Simulation summary

[PET-OMat-S (machine-learned potential)] trigonal SrBaLi₂Sb₂ [#164], neutral antisite strontium on the barium sublattice (Sr_{Ba}), relative to the pure elements, supercell of 24 atoms: E_f = 0.10 eV
[DFT-PBEsol] trigonal RhBa₆Sb₂ [#157]: electronic density of states near the Fermi level (within about 0.4 eV) = 0.849 states/eV per atom
[PET-OMat-S (machine-learned potential)] C14 Laves phase EuMg₂ (10-10), d_slab = 16.2 Å: surface energy per unit area = 0.57 J/m²
[DFT (r2SCAN)] monoclinic Sn₃GeSi₆ [#8], neutral antisite germanium on the silicon sublattice (Ge_{Si}) (site 1 of 6), 30-atom simulation cell: mean radial shift ⟨Δr⟩ of the defect's first neighbours (negative if inward) = 0.035 Å, maximum displacement of a host atom from its unrelaxed position = 0.039 Å